Calculated properties

[PBEsol] SrScSn in P4/nmm: B0 = 41 GPa
[r2SCAN] La2YLuO4Te2 in Amm2: B0 = 79 GPa
[PET-OMat-S (machine-learned potential)] Pu2ZnGa3 in R-3m: B0 = 67 GPa
[PET-MAD-S 1.6 (machine-learned potential)] AgCu in Cmmm: B0 = 107 GPa
[SevenNet-l3i5 (machine-learned potential)] ZrTi2Co3Cu6 in Fmmm: B0 = 156 GPa
[r2SCAN+rVV10] Cu2CrS4 in P-42m: B0 = 33 GPa
[PBEsol] ScTi2Fe3 in P4/mmm: B0 = 177 GPa
[HSE06] rocksalt CdS in Fm-3m: B0 = 81 GPa; vs observed: CdS (P63mc): bulk modulus 59 GPa
[MACE-MPA-0 (machine-learned potential)] CrRu6Pd2 in Immm: B0 = 254 GPa
[PBEsol] Sr3AsSb in Pmmn: B0 = 35 GPa
[vdW-DF-cx] ordered K0.5Li0.5NbO3 in R3 (remark: doubtful: the cell is unstable against strain in DFT): B0 = 95 GPa
[PET-OMat-S (machine-learned potential)] MgY2Rh3 in P-3m1: B0 = 106 GPa
[PBEsol] BeHgS2 in Pmn21: B0 = 72 GPa
[PBEsol] MgMnNi2N in P4/mmm: B0 = 171 GPa
[PBEsol] MnFeAl4 in P4/mmm: B0 = 153 GPa
[Stillinger-Weber (force field)] ordered Zn0.5Hg0.5S0.5Se0.5 in Cc: B0 = 70 GPa
[PET-OMat-S (machine-learned potential)] NiAgCu2 in R-3m: B0 = 136 GPa
[PBEsol] TiIrGe in P-6m2: B0 = 212 GPa
[PET-MAD-S 1.6 (machine-learned potential)] Au8In in I4/mmm: B0 = 111 GPa
[PBEsol] ordered MgTe0.5S0.5 in Cm: B0 = 42 GPa
[GFN1-xTB (tight binding)] Al3Ga3P5As in P1: B0 = 63 GPa
[SevenNet-0 (machine-learned potential)] FeRuCo6Ni6 in Amm2: B0 = 205 GPa
[PET-OMAD-S (machine-learned potential)] SrAuSbSe3 in P21/m: B0 = 45 GPa
[r2SCAN] alpha-PbO2: B0 = 125 GPa; vs observed: bulk modulus 141 GPa (II)